Calculations on TaS4 (P4/mcc) with DFT (r2SCAN) yield a bulk modulus K of 78 GPa.